Calculated properties

Fe6CoGe [R-3m], Al substituting for Fe (next to 3 Co, 10 Fe and 1 Ge), 1 in 24
functional: SevenNet-l3i5 (machine-learned potential)
substitution energy: -1.14 eV